Computed values

Task: estimate the r²SCAN-D4/SMD//B3LYP-D4 with 12 explicit outer waters result for the aqueous equilibrium [Ni(NH3)2(H2O)4]²⁺ + NH3 ⇌ [Ni(NH3)3(H2O)3]²⁺ + H2O (remark: the same calculation in ωB97M-V/SMD missed its lab check; the method's mean absolute error on like measurements is 1.9 log units).
Answer: log10 of the binding constant at 25 °C 3.5

Q: What does ωB97M-V/SMD//B3LYP-D4 with 12 explicit outer waters plus a DLPNO-CCSD(T) correction found without them give for the aqueous equilibrium [PtCl5(H2O)]⁻ + Cl⁻ ⇌ [PtCl6]²⁻ + H2O (remark: the same calculation in ωB97M-V/SMD missed its lab check; the method's mean absolute error on like measurements is 2.3 log units)?
A: The log10 of the binding constant at 25 °C is 1.9.

Task: estimate the r²SCAN-D4/SMD//B3LYP-D4 with 12 explicit outer waters result for the equilibrium [InF₃(H₂O)₃](aq) + F⁻(aq) ⇌ [InF₄(H₂O)₂]⁻(aq) + H₂O (remark: the same calculation in ωB97M-V/SMD missed its lab check; the method's mean absolute error on like measurements is 1.9 log units).
Answer: log10 of the binding constant at 25 °C -2.2

Q: What does PBE0-D3(BJ)/SMD//B3LYP-D4 with 12 explicit outer waters give for the aqueous equilibrium [Ni(HO2)(H2O)5]⁺ + HO2⁻ ⇌ [Ni(HO2)2(H2O)4] + H2O (ligand, in any protonation state: peroxide) (remark: the same calculation in ωB97M-V/SMD missed its lab check; the method's mean absolute error on like measurements is 2.2 log units)?
A: The log10 of the binding constant at 25 °C is 2.7.

Task: estimate the PBE0-D3(BJ)/SMD//B3LYP-D4 with 12 explicit outer waters result for the aqueous equilibrium [Pt(H2O)4]²⁺ + C6H4N3⁻ ⇌ [Pt(C6H5N3)(OH)(H2O)2]⁺ + H2O (ligand, in any protonation state: benzotriazole) (remark: the same calculation in ωB97M-V/SMD missed its lab check; the method's mean absolute error on like measurements is 2.2 log units).
Answer: log10 of the binding constant at 25 °C 15.3

Q: What does r²SCAN-D4/SMD//B3LYP-D4 with no outer waters give for [Mn(HO₂)₂(H₂O)₄](aq) + HO₂⁻(aq) ⇌ [Mn(HO₂)₃(H₂O)₃]⁻(aq) + H₂O (ligand, in any protonation state: peroxide) (remark: the same calculation in ωB97M-V/SMD missed its lab check; the method's mean absolute error on like measurements is 8.8 log units)?
A: The log10 of the binding constant at 25 °C is 6.9.

Task: estimate the ωB97M-V/C-PCM//B3LYP-D4 with no outer waters result for the equilibrium [NiCl₂(H₂O)₄](aq) + Cl⁻(aq) ⇌ [NiCl₃(H₂O)₃]⁻(aq) + H₂O (remark: the same calculation in ωB97M-V/SMD missed its lab check).
Answer: log10 of the binding constant at 25 °C 1.7

Task: estimate the ωB97M-V/SMD//B3LYP-D4 with 12 explicit outer waters result for [Mn(NH₂OH)(H₂O)₅]²⁺(aq) + NH₂OH(aq) ⇌ [Mn(NH₂OH)₂(H₂O)₄]²⁺(aq) + H₂O (ligand, in any protonation state: hydroxylamine) (remark: this method missed its lab check; the method's mean absolute error on like measurements is 1.8 log units).
Answer: log10 of the binding constant at 25 °C 1.2 and standard Gibbs energy of reaction at 25 °C -6.9 kJ/mol